DFT results

## Au5Mg4Ta3 [P4/mmm]
r2SCAN meta-GGA results
bulk modulus: 117 GPa

## Ba6O [R-3]
r2SCAN+rVV10 results
bulk modulus: 12 GPa